Calculated properties

the BCl3/monoclinic ZrO2(-111) adsorption system, bare surface (intact molecule, surface coverage 0.75 nm^-2) was studied in r²SCAN+rVV10, where its shortest bond from adsorbate Cl to surface Zr equals 2.70 Å, its shortest bond from adsorbate B to surface O equals 1.37 Å and its largest change in B-Cl bond length on adsorption equals 0.271 Å.